Q: What does LAK give for a Mg$_{In}$ center in cubic indium germanate (site fraction 1/8)?
A: The net spin magnetic moment per cell is 0.999 μB and the highest spin magnetic moment among all atomic sites is 0.082 μB.